First-principles data

Task: estimate the r²SCAN+rVV10 result for the (100) surface of KAlF4 (I-4m2) (11.0 Å film).
Answer: calculated smallest direct gap 7.364 eV

Q: What does GFN1-xTB (tight binding) give for Cu4I3Br (P-43m)?
A: The mean electron mass is 0.20 electron masses.